First-principles data

| crystal | symmetry | case | functional | remark | result |
|---|---|---|---|---|---|
| gaseous In(dmae)⁺ | - | doublet, cation of: (2-dimethylaminoethoxo)indium | ωB97X-D3(BJ) | - | Hirshfeld charge on the In atom 0.75 e; Hirshfeld charge on the 2-dimethylaminoethoxo ligand 0.25 e; Hirshfeld spin population on the In atom 0.69; Hirshfeld spin population on the 2-dimethylaminoethoxo ligand 0.31 |
| Zr7P4 | #12 | - | optB88-vdW//rev-vdW-DF2 | not checked against measurements | harmonic enthalpy of formation at 298 K (from solid Zr and black phosphorus) -1.195 eV/atom |
| monoclinic β-Ga2O3 (C2/m) with 1.67% of the Ga atoms replaced by W (6.3×10²⁰ cm⁻³) | - | periodic neutral impurity centers of C1h symmetry, 6 O in the first coordination shell, pristine r2SCAN lattice vectors, non-SOC calculation | LAK on r²SCAN geometries | the same calculation in HSE06 missed its lab check; dopant states pin the Fermi level, so the carrier count is an estimate | optical effective mass along a (undoped host with as many electrons in rigid bands) 0.305 m_e; optical effective mass along b (undoped host with as many electrons in rigid bands) 0.305 m_e; optical effective mass normal to a and b (undoped host with as many electrons in rigid bands) 0.295 m_e |
| cubic gallium monoarsenide | - | tantalum replacing gallium (Ta_Ga), neutral charge state, spin moment 2 μB, defect density 1×10²⁰ cm⁻³ | HSE06 (partly with r²SCAN force constants) + T-matrix and Boltzmann transport | the same calculation in r2SCAN missed its lab check; leaves out scattering by the defect's spin or reorientation; from a small supercell, whose images affect the defect strongly | mean phonon-defect scattering rate from the force-constant change alone (0.5 THz) 0.025 ns⁻¹; mean phonon-defect scattering rate from the force-constant change alone (1 THz) 0.49 ns⁻¹; mean phonon-defect scattering rate from the force-constant change alone (1.5 THz) 3.7 ns⁻¹; mean phonon-defect scattering rate from the force-constant change alone (2 THz) 29 ns⁻¹; mean phonon-defect scattering rate from the force-constant change alone (3 THz) 21 ns⁻¹; mean phonon-defect scattering rate from the force-constant change alone (4 THz) 2.5 ns⁻¹ |
| sinoite (disilicon dinitride oxide) | - | vacancy–hydrogen defect pair (V_N–H_i), charge -2, C1 symmetry, local vibrational mode: the only one, mainly a stretch of Si-H | DFT (r2SCAN) | - | isotope shift of the harmonic wavenumber (D in place of the defect's H) -507.2 cm-1; harmonic H/D wavenumber ratio (D in place of the defect's H) 1.394 |
| substrate-free Hf0.5Zr0.5O2 film 5 cation layers thick, cut parallel to the (111) plane of the monoclinic P21/c crystal | - | Hf/Zr alternating plane by plane, 1×2 in-plane cell, unpassivated | r²SCAN+rVV10 | not checked against measurements | effective coordination number in cation layer 1 (counted from the surface, mean of both faces) 5.55; effective coordination number in cation layer 2 (counted from the surface, mean of both faces) 6.7; effective coordination number in cation layer 3 (counted from the surface, mean of both faces) 6.7 |
| antiparallel bilayer of GaSe-type AlS on H-MoTe2 with its upper layer shifted 5/12 of the cell's long diagonal from AbA AccA stacking | - | sites lettered from the bottom, anions in capitals, strained to a common lattice, AbA BaaB is at 1/3 | r²SCAN+rVV10 | not checked against measurements | energy relative to AbA BaaB stacking 8.56 meV per unit cell; interlayer spacing between the facing atomic planes 3.509 Å; electrostatic potential step (vacuum above minus below) 63.3 mV |
| one Ga atom on free-standing pristine monolayer 1H-MoTe2 | - | where it lands | r²SCAN+rVV10 | this method missed its lab check | distance from the sheet's mid-plane 3.71 Å |
| Si-N bond breaking by acid hydrolysis (H3O⁺ in water, Si3N4 cluster model Si(NH2)2(OH)-NHSiH3) | - | extra explicit waters: 3, etchant: 1 M, mechanism: associative, path: alternative to the lowest found | ωB97M-V/SMD//B3LYP-D4 | this method missed its lab check; ωB97M-V's Si-N barriers are far below those from measured etch rates | Gibbs energy barrier at 25 °C (largest rise from the reactants or any minimum reached first) 79.1 kJ/mol |
| 4H-carborundum | - | chlorine–nitrogen defect pair (Cl_C–N_C), 4H polytype, charge +2, on the C site with 4 Si at 1.88 to 1.90 Å, atom: Si with 1 N at 1.78 Å, 2 C at 1.89 Å and 1 Si at 2.33 Å, 1.8 Å from the defect | DFT (r2SCAN) | - | Bader charge of Si (ground state) 1.95 e; change in the Bader charge of Si (from the perfect crystal) -0.79 e |
| aqueous conversion of [Ti(CH3O3S)(OH)3(H2O)2] (distorted octahedral, singlet, ligand bound by 1 sulfuryl O) to [Ti(CH3O3S)(OH)3(H2O)] (trigonal bipyramidal, singlet, ligand bound by 1 sulfuryl O) | - | balanced by liquid water; ligand, in any protonation state: methanesulfonate | ωB97M-V/SMD//B3LYP-D4 with no outer waters | not checked against measurements | standard Gibbs energy change at 25 °C 15.5 kJ/mol |
| the gas-phase dissociative ionization e⁻ + Hf(OtBu)4 → Hf(OtBu)3⁺ + OtBu + 2 e⁻ | - | - | ωB97M-V//ωB97X-D3(BJ) | not checked against measurements | thermochemical threshold energy at 0 K 10.89 eV |